Within HSE06, a neutral Ga antisite on the Si site in GaPt₂Si (P2₁/m) (32-atom cell) is found to have a density of states within about 0.4 eV of the Fermi level of 0.170 states/eV per atom.
Within r²SCAN, Pt at the Cu position (next to 10 Cu, 3 Ni and 1 Y) in Cu₉Ni₃Y (P1̄) (1 in 18) is found to have a density of states within about 0.4 eV of the Fermi level of 0.509 states/eV per atom.